Calculated properties

formula; case; functional; remark; result
gas-phase ligand exchange between RuCl₄ and Si₂H₆ to form RuHCl₃ and SiH₃SiH₂Cl; -; PBE0-D3(BJ)//ωB97X-D3(BJ) (ωB97X-V for some structures); "not checked against measurements; a ground state's spin is unsure; a lower saddle may exist"; activation enthalpy at 298 K (from separated reactants, singlet path) 43.9 kJ/mol
the gas-phase addition WO2Cl2 + SiCl(CH3)3 → WO(Si(CH3)3(O))Cl3; -; r2SCAN-D4//ωB97X-D3(BJ); not checked against measurements; activation enthalpy at 298 K (from separated reactants, singlet path) 58.0 kJ/mol
the gas-phase protolysis Ni(CH2CHCH2)Cp + (CH3)3CNH2 → Ni((CH3)3CNH)Cp + CH3CHCH2; -; ωB97M-V//ωB97X-D3(BJ); this method missed its lab check on activation energies; activation enthalpy at 298 K (from separated reactants, singlet path) 79.0 kJ/mol
gas-phase formation of W(CH₃)₄F₂ and CH₄ from W(CH₃)₅F and HF by protonolysis; -; PW6B95-D3(BJ)//ωB97X-D3(BJ); the same calculation in ωB97M-V missed its lab check on activation energies; activation enthalpy at 298 K (from separated reactants, singlet path) 13.1 kJ/mol
gas-phase oxidative-addition pathway from Ru(CO)₃ + HF to RuHF(CO)₃; -; ωB97M-V//ωB97X-D3(BJ); this method missed its lab check on activation energies; activation enthalpy at 298 K (from separated reactants, singlet path) -17.0 kJ/mol
gas-phase formation of W(CH₃O)₂Br₃ and HBr from W(CH₃O)Br₄ and CH₃OH by protonolysis; -; PW6B95-D3(BJ)//ωB97X-D3(BJ); "the same calculation in ωB97M-V missed its lab check on activation energies; strong spin-orbit coupling is left out"; activation enthalpy at 298 K (from separated reactants, doublet path) -15.5 kJ/mol
gas-phase abstraction Nb((CH3)3CN)(N(CH3)2)3 + CH3 → Nb((CH3)3CN)(CH3NCH2)(N(CH3)2)2 + CH4; -; PBE0-D3(BJ)//ωB97X-D3(BJ); the same calculation in ωB97M-V missed its lab check on activation energies; activation enthalpy at 298 K (from separated reactants, doublet path) 16.3 kJ/mol
the gas-phase protolysis In(CH3)3 + PH3 → In(CH3)2(PH2) + CH4; -; PW6B95-D3(BJ)//ωB97X-D3(BJ); the same calculation in ωB97M-V missed its lab check on activation energies; activation enthalpy at 298 K (from separated reactants, singlet path) 106.7 kJ/mol
gas-phase formation of Rh(OH)₃F₃ and HF from Rh(OH)₂F₄ and H₂O by protonolysis; -; CCSD(T)//ωB97X-D3(BJ); "the same calculation in ωB97M-V missed its lab check on activation energies; a large T1 diagnostic; its basis overbinds saddles with such heavy atoms, so the barrier is probably too low"; activation enthalpy at 298 K (from separated reactants, quartet path) 65.4 kJ/mol
the gas-phase oxidative addition Rh(hfac)(CO)2 + CH3CH2I → Rh(C2H5)(hfac)I(CO)2; hfac: hexafluoroacetylacetonate; r2SCAN-D4//ωB97X-D3(BJ); "the same calculation in ωB97M-V missed its lab check on activation energies; backside and radical paths weren't searched"; activation enthalpy at 298 K (from separated reactants, singlet path) 110.3 kJ/mol
gas-phase ligand exchange between GaH(C₂H₅)₂ and SiH₄ to form GaH₂(C₂H₅) and SiH₃CH₂CH₃; -; CCSD(T)//ωB97X-D3(BJ); "not checked against measurements; its basis overbinds saddles with such heavy atoms, so the barrier is probably too low"; activation enthalpy at 298 K (from separated reactants, singlet path) 107.9 kJ/mol
gas-phase reaction of TaI₅ with CH₃CH(CH₃)OH to form Ta(CH₃CH(CH₃)O)I4 by proton transfer and HI elimination; -; PW6B95-D3(BJ)//ωB97X-D3(BJ); the same calculation in ωB97M-V missed its lab check on activation energies; activation enthalpy at 298 K (from separated reactants, singlet path) -12.6 kJ/mol
gas-phase silylation reaction MoCl₄ + Si₂Cl₆ → Mo(SiCl₃)Cl₃ + SiCl₄; -; PBE0-D3(BJ)//ωB97X-D3(BJ); not checked against measurements; activation enthalpy at 298 K (from separated reactants, triplet path) 165.2 kJ/mol
gas-phase oxidative addition RhCp + H2S → RhHCp(SH); -; r2SCAN-D4//ωB97X-D3(BJ); "the same calculation in ωB97M-V missed its lab check on activation energies; spin-contaminated"; activation enthalpy at 298 K (from separated reactants, singlet path) -89.7 kJ/mol
protolysis WOF₄ + (CH₃)₃CNH₂ → WO((CH₃)₃CNH)F₃ + HF (gas phase); -; PW6B95-D3(BJ)//ωB97X-D3(BJ); the same calculation in ωB97M-V missed its lab check on activation energies; activation enthalpy at 298 K (from separated reactants, singlet path) 18.6 kJ/mol
gas-phase silylation reaction Ti(CH₃)Cl₃ + SiHCl₃ → Ti(SiCl₃)Cl₃ + CH₄; -; PBE0-D3(BJ)//ωB97X-D3(BJ); not checked against measurements; activation enthalpy at 298 K (from separated reactants, singlet path) 99.3 kJ/mol
gas-phase oxidative-addition pathway from RhCl(PF₃) + HF to RhHClF(PF₃); -; ωB97M-V//ωB97X-D3(BJ); this method missed its lab check on activation energies; activation enthalpy at 298 K (from separated reactants, triplet path) 138.9 kJ/mol
gas-phase formation of SnClI and HCl from SnCl₂ and HI by protonolysis; -; PBE0-D3(BJ)//ωB97X-D3(BJ); "the same calculation in ωB97M-V missed its lab check on activation energies; the saddle lies below the separated products"; activation enthalpy at 298 K (from separated reactants, singlet path) -27.5 kJ/mol
gas-phase formation of Hf(OOH)I₃ and HI from HfI₄ and H₂O₂ by protonolysis; -; PBE0-D3(BJ)//ωB97X-D3(BJ); the same calculation in ωB97M-V missed its lab check on activation energies; activation enthalpy at 298 K (from separated reactants, singlet path) 2.7 kJ/mol
metathesis reaction Ta(CH₃)₃Cl₂(g) + SiH₃N(CH₃)₂(g) → Ta(N(CH₃)₂)(CH₃)₃Cl(g) + SiH₃Cl(g); -; PW6B95-D3(BJ)//ωB97X-D3(BJ); not checked against measurements; activation enthalpy at 298 K (from separated reactants, singlet path) 61.8 kJ/mol
the gas-phase protolysis Sc(Me-amd)Cp2 + HCOOH → Sc(Me-amd)(HCOO)Cp + CpH; Me-amd: N,N'-dimethylacetamidinate; r2SCAN-D4//ωB97X-D3(BJ); the same calculation in ωB97M-V missed its lab check on activation energies; activation enthalpy at 298 K (from separated reactants, singlet path) -0.9 kJ/mol
gas-phase ligand exchange between MoBr₄ and SiCl₄ to form MoBr₃Cl and SiBrCl₃; -; r2SCAN-D4//ωB97X-D3(BJ); "not checked against measurements; a lower saddle may exist"; activation enthalpy at 298 K (from separated reactants, triplet path) 111.7 kJ/mol
gas-phase ligand exchange between TaH₂I₃ and AlH₃ to form TaH₃I₂ and AlH₂I; -; r2SCAN-D4//ωB97X-D3(BJ); "not checked against measurements; the saddle lies below the separated products"; activation enthalpy at 298 K (from separated reactants, singlet path) -116.5 kJ/mol
gas-phase oxidative-addition pathway from Rh(CH₂CHCH₂)(CO)₂ + HF to RhH(CH₂CHCH₂)F(CO)₂; -; r2SCAN-D4//ωB97X-D3(BJ); the same calculation in ωB97M-V missed its lab check on activation energies; activation enthalpy at 298 K (from separated reactants, singlet path) 119.2 kJ/mol
gas-phase protolysis Pt(MeCp)(CH3)3 + CH₃CH₂OH → Pt(CH₃CH₂O)(CH₃)₃ + MeCpH; MeCpH: 1-methylcyclopentadiene; PW6B95-D3(BJ)//ωB97X-D3(BJ); "the same calculation in ωB97M-V missed its lab check on activation energies; the saddle lies below the separated products"; activation enthalpy at 298 K (from separated reactants, singlet path) 88.4 kJ/mol
gas-phase formation of SiCl₂(OH)₂ and HCl from SiCl₃OH and H₂O by protonolysis; -; ωB97M-V//ωB97X-D3(BJ); "this method missed its lab check on activation energies; part of the path wasn't followed, so the barrier may be higher"; activation enthalpy at 298 K (from separated reactants, singlet path) 63.0 kJ/mol
gas-phase insertion TiCpCl3 + SiF2 → Ti(SiClF2)CpCl2; -; PBE0-D3(BJ)//ωB97X-D3(BJ); the same calculation in ωB97M-V missed its lab check on activation energies; activation enthalpy at 298 K (from separated reactants, singlet path) -9.8 kJ/mol
the gas-phase addition MoO2Br2 + HCOOH → MoO(HCOO)(OH)Br2; -; ωB97M-V//ωB97X-D3(BJ); not checked against measurements; activation enthalpy at 298 K (from separated reactants, singlet path) 14.6 kJ/mol
Cu(acac)2 + O → Cu(CH₃C(O)CHC(CH₂)O)(acac) + OH in the gas phase; acac: acetylacetonate; r2SCAN-D4//ωB97X-D3(BJ); the same calculation in ωB97M-V missed its lab check on activation energies; activation enthalpy at 298 K (from separated reactants, quartet path) -26.1 kJ/mol
gas-phase formation of TaF₂I₃ and HI from TaFI₄ and HF by protonolysis; -; CCSD(T)//ωB97X-D3(BJ); "the same calculation in ωB97M-V missed its lab check on activation energies; its basis overbinds saddles with such heavy atoms, so the barrier is probably too low"; activation enthalpy at 298 K (from separated reactants, singlet path) 5.4 kJ/mol
the gas-phase abstraction Ir(Me-amd)(CO)2 + Cl → Ir(CH3NC(CH3)NCH2)(CO)2 + HCl; Me-amd: N,N'-dimethylacetamidinate; PW6B95-D3(BJ)//ωB97X-D3(BJ); the same calculation in ωB97M-V missed its lab check on activation energies; activation enthalpy at 298 K (from separated reactants, doublet path) -66.5 kJ/mol
abstraction reaction B(CH₃)₃ + OH → B(CH₂)(CH₃)₂ + H₂O in the gas phase; -; PW6B95-D3(BJ)//ωB97X-D3(BJ); the same calculation in ωB97M-V missed its lab check on activation energies; activation enthalpy at 298 K (from separated reactants, doublet path) -9.6 kJ/mol